First-principles data

Q: What does LDA give for Na3HF2 [Immm] (+1.6% axial strain in the [001] direction)?
A: The strain energy per atom is 0.539 meV atom⁻¹ and the tension-positive uniaxial stress is 1.119 GPa.

Task: estimate the GGA-PBEsol result for GaAl3N3P [Cm] ((010) in-plane biaxial strain of -3%) (remark: without LO-TO splitting).
Answer: ω_max(Γ) 676 1/cm

Q: What does GGA-PBEsol give for ZnAlBO4 [I-4] ((001) in-plane biaxial strain of +0.8%)?
A: The lowest q = 0 optical phonon frequency ν_opt (minus sign if imaginary) is 177.7 1/cm, the ε∞ (isotropic average) is 3.193, the long-wavelength index of refraction (isotropic average) is 1.787 and the optical anisotropy Δn (ne − no) is -0.010.

Task: estimate the PET-OMAD-S (machine-learned potential) result for In3B2AsSb4 [R3m] (remark: doubtful: the cell isn't fully relaxed).
Answer: bulk modulus B0 56 GPa

Q: What does SOGGA11 give for Ir2GeSb [Pmc21]?
A: The ΔHf is -0.4 eV per atom.

Q: What does r²SCAN give for ZrRu2Ge [Fm-3m]?
A: The VRH shear modulus G is 106.1 GPa, the Hill Young's modulus EH is 275.0 GPa, the single-crystal elastic constant C11 is 387.6 GPa, the single-crystal elastic constant C12 is 143.2 GPa, the single-crystal elastic constant C44 is 96.53 GPa and the Poisson's ratio (Voigt–Reuss–Hill average) is 0.296.

Q: What does sX-LDA give for Ge3Si7 [Imm2]?
A: The theoretical minimum direct energy gap is 0.648 eV.

Q: What does HSE give for SrPtAl2 [R-3m]?
A: The DOS near EF (about ±0.2 eV) is 0.586 states/eV per atom and the Fermi-surface average of vF is 4.475 10⁵ m/s.

Task: estimate the LDA result for ScGe2InSe5 [P3m1].
Answer: theoretical Eg 0.0 eV

Task: estimate the PET-MAD-S 1.6+D3(BJ) (machine-learned potential) result for K2CdThTe2S2 [P2/m].
Answer: VRH shear modulus G 19.08 GPa, Hill Young's modulus EH 48.25 GPa, highest Γ-point phonon frequency of the simulation cell 280.5 1/cm, Poisson's ratio (Voigt–Reuss–Hill average) 0.264, longitudinal wave speed cL in a polycrystal 3.472 km s⁻¹ and aggregate shear-wave velocity VS 1.965 km s⁻¹

Q: What does r2SCAN+SOC give for Cu3Au-type NiPt3 (remark: doubtful)?
A: The magnetic moment is 0.4 Bohr magnetons per atom.

Task: estimate the B1WC result for TlPS2Se2 [C2] (on the lattice of InPS2Se2).
Answer: theoretical Eg 1.8 eV

Task: estimate the HSE result for ZrCo3B [Pm-3m].
Answer: lowest q = 0 optical phonon frequency ν_opt (minus sign if imaginary) 152.6 1/cm

Task: estimate the SevenNet-l3i5 (machine-learned potential) result for CuGaSn2O6 [R3].
Answer: average volume per atom 12 Å³ per atom

Q: What does GGA-PBEsol give for Pt3Pd3Ge2Si [P-6]?
A: The theoretical Eg is 0.0 eV.

Task: estimate the r2SCAN+D3(BJ) result for 2H-WSe2 (-3% axial strain in the [11-20] direction).
Answer: theoretical minimum direct energy gap 1.764 eV
In the lab, unstrained WSe2 (2H, P63/mmc) shows a smallest direct gap of 1.78 eV (single crystal, 117 K, A exciton series limit, n = 2 to 5, thickness above 200 nm, exciton absorption series).

Q: What does r²SCAN give for Ca2SeF2 [I4/mmm]?
A: The static εr is 14.

Q: What does SCAN give for MgCoNi2C [P4/mmm]?
A: The DOS near EF (about ±0.2 eV) is 0.617 states/eV per atom.

Q: What does HSE give for HfRh2Zn [Fm-3m]?
A: The average volume per atom is 15 Å³ per atom.

Q: What does PET-OMAD-S (machine-learned potential) give for In3NP2 [Imm2]?
A: The average volume per atom is 22 Å³ per atom.

Task: estimate the r²SCAN result for MgIn2SnAs4 [I-42m] (+0.5% biaxial strain in the (001) plane).
Answer: average volume per atom 28 Å³ per atom

Q: What does r²SCAN give for CuNi3 [Fmmm]?
A: The magnetic moment is 0.5 Bohr magnetons per atom.

Task: estimate the GGA-PBEsol result for NiPtH6 [R-3].
Answer: bulk modulus B0 50 GPa

Q: What does TASK give for SiGe2S6 [Fdd2]?
A: The theoretical Eg is 3.2 eV.